HSE gives AsFHfO4 (space group C2/m, No. 12) a cell length a of 8.818 angstrom, a cell length b of 6.674 angstrom and a lattice parameter c of 6.427 angstrom.
r²SCAN gives a Sb substitutional on Sn (site 2 of 3) in ordered Sn0.5Ge0.5Te (space group C2, No. 5) (1 in every 9 substituted) a cell length a of 7.552 angstrom, a cell length b of 13.73 angstrom, a lattice parameter c of 7.592 angstrom, a mean distance between the dopant and its 6 nearest neighbours of 3.181 angstrom and an atomic volume change ΔΩ/Ω0 of -0.519 %.
r²SCAN predicts that Ag3CsF6 (space group P1, No. 1) has a cell length a of 6.076 angstrom, a cell length b of 6.092 angstrom and a lattice parameter c of 6.161 angstrom.
r²SCAN gives Pd2ZnZr3 (space group P4mm, No. 99) a cell length a of 3.296 angstrom and a lattice parameter c of 10.21 angstrom.
HSE predicts that Cd2HgSSe2 (space group P3m1, No. 156) has a cell length a of 4.291 angstrom, a lattice parameter c of 10.52 angstrom, a theoretical density of 6.093 g/cm^3, a mean nearest-neighbour distance of 2.610 angstrom and a smallest interatomic separation of 2.564 angstrom.
GGA-PBEsol predicts that a (10-11) thin film of Cr6Ta7 (slab thickness of about 8 Å) has a cell length a of 4.914 angstrom, a cell length b of 18.71 angstrom, a mean nearest-neighbour distance of 2.481 angstrom and a thickness between the outermost atoms of 7.443 angstrom.
r²SCAN gives PdPt19Al12 (space group Cm) a cell length a of 10.85 angstrom, a cell length b of 7.948 angstrom and a lattice parameter c of 10.77 angstrom.
r²SCAN predicts that Hg2Se3Zn (space group P3m1, No. 156) has a cell length a of 4.235 angstrom and a lattice parameter c of 10.50 angstrom.
r²SCAN gives Nb substituting for Ta in Ta4Mo5 (space group I4/mmm) (1 in 12) a cell length a of 9.665 angstrom, a lattice parameter c of 3.199 angstrom, a mean distance between the dopant and its 14 nearest neighbours of 2.987 angstrom and an atomic volume change ΔΩ/Ω0 of 0.010 %.
r²SCAN gives BiSc6Se3 (space group P2_1/m, No. 11) a cell length a of 11.32 angstrom, a cell length b of 3.874 angstrom, a lattice parameter c of 11.50 angstrom, a theoretical density of 5.232 g/cm^3, a mean nearest-neighbour distance of 2.685 angstrom and an interaxial angle β in the conventional cell of 115.7 °.
r2SCAN+rVV10 gives a Re substitutional on In (site 2 of 2) in In3Te4 (space group R-3m, No. 166) (1 in every 12 substituted) a cell length a of 4.287 angstrom, a lattice parameter c of 39.52 angstrom, a mean distance between the dopant and its 6 nearest neighbours of 2.711 angstrom and an atomic volume change ΔΩ/Ω0 of -3.397 %.
r²SCAN predicts that Al3NbPd12 (space group P4/mmm, No. 123) has a cell length a of 3.901 angstrom and a lattice parameter c of 15.50 angstrom.